* Sr2AcPaN4 in P2/m: r2SCAN shifted to the HSE06 gap n(0) 2.54, ε∞ 6.46, refractive index n (λ = 589 nm) 2.86, optical anisotropy Δn in the long-wavelength limit 0.185, refractive-index anisotropy at 589 nm 0.212, direct absorption onset at α = 1 μm⁻¹ 1.95 eV